Calculated properties

We ran DFT-PBE on the (010) surface plane of Bi4PO4Cl (C2/m, no. 12) (7.8 Å film) and found that its average nearest-neighbor distance ⟨dNN⟩ is 2.280 Å, its slab thickness d between the centres of the outermost atoms is 6.050 Å and its minimum interatomic distance is 2.087 Å.